First-principles data

a P4mm PbTiO$_3$(001) ferroelectric capacitor with SrO-terminated SrRuO$_3$(001) top and bottom electrodes in short circuit (abrupt interfaces, cubic perovskite SrRuO$_3$ strained to match a single-domain, TiO$_2$-terminated film of 17 cation planes, biaxial film strain -2%, planes numbered from the film face carrying negative bound charge) was studied in r²SCAN+rVV10 (remark: not checked against measurements), where its layer-resolved density of states at E$_F$ for cation layer 13 equals 0.0027 per eV per cation, its layer-resolved density of states at E$_F$ for cation layer 14 equals 0.0023 per eV per cation, its layer-resolved density of states at E$_F$ for cation layer 15 equals 0.30 per eV per cation, its layer-resolved density of states at E$_F$ for cation layer 16 equals 0.0048 per eV per cation and its layer-resolved density of states at E$_F$ for cation layer 17 equals 0.42 per eV per cation.